First-principles data

Q: What does DFT-r2SCAN give for Y8Ag2Ga (space group C2/m, no. 12)?
A: The shortest interatomic distance is 2.857 Å.

Q: What does DFT-r2SCAN give for Ba2Ag2Sn (space group C2/c, no. 15)?
A: The shortest interatomic distance is 2.858 Å.

Task: estimate the DFT-HSE06 result for Pb3CdSeTe3 (space group Cm, no. 8).
Answer: shortest interatomic distance 2.750 Å

Task: estimate the DFT-r2SCAN result for RuOsTe4 (space group P2/m, no. 10).
Answer: shortest interatomic distance 2.640 Å

Task: estimate the DFT-r2SCAN result for MgPd2Ag6 (space group C2/m, no. 12).
Answer: shortest interatomic distance 2.800 Å

Task: estimate the DFT-PBEsol result for KCuH2 (space group C2/m, no. 12).
Answer: shortest interatomic distance 1.696 Å

Task: estimate the DFT-HSE06 result for MnSe2O5 (space group C2/c, no. 15).
Answer: shortest interatomic distance 1.650 Å

Q: What does DFT-r2SCAN give for TlAuI6 (space group C2/m)?
A: The shortest interatomic distance is 2.578 Å.

Q: What does DFT-r2SCAN give for Ca3IrSn3 (space group C2/m, no. 12)?
A: The shortest interatomic distance is 2.646 Å.

Q: What does DFT-r2SCAN give for Mg3Ag2Ga9 (space group C2/m)?
A: The shortest interatomic distance is 2.495 Å.

Q: What does DFT-r2SCAN give for Ba4Sr3Ca2 (space group C2/m, no. 12)?
A: The shortest interatomic distance is 3.962 Å.

Task: estimate the DFT-r2SCAN result for Mg2Cr2O7 (space group C2/m, no. 12).
Answer: shortest interatomic distance 1.687 Å